BaVO2S [Pmm2] (spins alternating (100) planes) was studied in r2SCAN+rVV10, where its electronic density of states near the Fermi level (within about 0.4 eV) equals 0.379 states/eV per atom and its maximum local spin moment equals 0.806 μB.